Simulation summary

Janus SnSSe in P3m1, No. 156 was studied in PBE+D3(BJ) (remark: doubtful), where its atomic volume equals 24.0 A^3/atom. Within PBE, ordered CuS0.5Se0.5 in P-6m2, No. 187 (at a pressure of 6 GPa) is found to have an atomic volume of 17.8 A^3/atom. AlGaS3 in R-3, No. 148 was studied in PBE, where its atomic volume equals 18.1 A^3/atom. Within EAM (force field), L11 NiCu in R-3m (-2% biaxial strain in the (0001) plane) is found to have an atomic volume of 11.1 A^3/atom.